Calculated properties

InAlB2Sb4 (Cm) was studied in PET-OMat-S (machine-learned potential), where its Hill shear modulus equals 28.35 GPa, its isotropic Young's modulus in the Voigt–Reuss–Hill (VRH) scheme equals 72.39 GPa, its polycrystalline Poisson's ratio ν (Hill average) equals 0.277, its Vickers hardness (empirical model) equals 4.281 GPa, its longitudinal wave velocity of the polycrystalline aggregate equals 4.152 km/s and its speed of sound (shear waves, polycrystal) equals 2.307 km/s. A fluorine-on-oxygen substitution (F_O) (site 1 of 6) in ordered Hf₀.₂₅Zr₀.₇₅O₂ (#25) (dopant: F, 12.5%) was studied in GGA-PBE, where its total magnetic moment per cell equals 0.987 μB and its maximum site-projected spin moment equals 0.138 μB. Au substituting for Mg in beta-MgCl2 (P-3m1) (1 in 9) was studied in PET-OMat-S+D3(BJ) (machine-learned potential), where its energy of substitution equals 5.74 eV. A magnesium-on-aluminum substitution (Mg_Al) (site 1 of 2) in gallium aluminum arsenide (Ga₂AlAs₃) (#1) (1-in-4 replacement) was studied in GGA-PBEsol, where its cell length a equals 4.039 Å, its b equals 6.957 Å, its c lattice constant equals 10.71 Å, its average nearest-neighbor distance at the 4-coordinate dopant site equals 2.545 Å and its relative change in volume per atom equals 1.146 %.